Simulation summary

zincblende Si$_{0.5}$Ge$_{0.5}$, Si vacancy defect (Vac$_\text{Si}$), an ordered alloy, charge -1, spin 3/2, about Td symmetry, nucleus: Ge with 3 Si at 2.42 Å, with the most spin, mean of 4 alike by r2SCAN on HSE06 geometries -> local spin population from Voronoi analysis 0.341 electrons
RuO$_4$ on fluorinated α-Al$_2$O$_3$(0001) with 15.3 bridging F/nm², associative (non-dissociative) adsorption at 0.73 nm⁻² by RPA@PBEsol//r2SCAN+rVV10 (remark: not checked against measurements) -> adsorbate binding energy E$_b$ (more negative = stronger binding) -0.21 eV
polar o-phase (Pca21) Hf$_{0.5}$Zr$_{0.5}$O$_2$ (111) film with 6 layers of metal ions and vacuum on both sides, adsorbate-free, polar along c, Hf and Zr ordered in alternate layers by one-shot HSE06 on r2SCAN+rVV10 orbitals and geometries (remark: not checked against measurements; includes the effect of the field from its faces' net charge) -> slab energy in excess of the bulk crystal divided by the total area of both surfaces 1.322 J/m², energy with respect to the bulk monoclinic (P21/c) phase 378.2 meV per cation
Ir(C$_2$H$_4$)F$_5$(ads) → IrF$_5$(ads) + C$_2$H$_4$(ads) on mixed-terminated (Al/Ir) IrAl(110) by optB88-vdW//rev-vdW-DF2 (remark: this method puts whole depositions too far uphill) -> Δ$_r$E for separately adsorbed species -1.10 eV
cubic SrTiO3 in Pm-3m, interstitial Cu by r²SCAN -> shortest Cu–O bond length, q = +3 1.82 Å, shortest Cu–O bond length, q = +2 1.91 Å, shortest Cu–O bond length, q = +1 1.88 Å
CsCl-type IrAl(110) / about 10 Å of melt-quenched TaN / CsCl-type IrAl(110) junction, most stable of 3 small samples, stacking sequence given bottom to top, close-packed rows aligned by LAK + Landauer transport (remark: the same calculation in r2SCAN missed its lab check on sharp joins of pure metals; a learned potential made the glass) -> specific resistance 20.8 fΩ m², average electron reflection coefficient 85.4 %, Landauer conductance per unit area 0.04100 ×10¹⁵ S/m²
reaction MoI4(g) + 3 SiH4(g) → MoSi2(s) + SiI4(g) + 6 H2(g) by RPBE//rev-vdW-DF2 (remark: this method missed its lab check, putting depositions too far uphill) -> ΔE$_{elec}$ of reaction -2.59 eV, thermodynamic driving force as ΔG of reaction at 200 °C, each gas at 1 bar -3.95 eV, thermodynamic driving force as ΔG of reaction at 300 °C, each gas at 1 bar -4.20 eV, thermodynamic driving force as ΔG of reaction at 400 °C, each gas at 1 bar -4.47 eV
aqueous conversion of [Cu(NH2OH)2(H2O)4]²⁺ (octahedral, doublet, ligand bound by 1 O on N and 1 amine N, protonated at O on N and amine N) to [Cu(NH2OH)2(H2O)4]²⁺ (octahedral, doublet, ligand bound by 2 amine N, protonated at O on N ×2), ligand, in any protonation state: hydroxylamine by r2SCAN-D4/SMD//B3LYP-D4 with no outer waters (remark: not checked against measurements) -> standard ΔG at 25 °C 5.0 kJ/mol